Computed values

Calculations on LuSbO3 [R3m] with r²SCAN yield a formation energy per atom of -2.58 eV atom⁻¹.